## ScSiB3O8 (P2_1/c)
r2SCAN results
crystal density: 3.33 g/cm^3

## Co3Ge4 (I4_122)
r2SCAN results
rms group velocity of electrons at the Fermi energy: 3.66 10⁵ m/s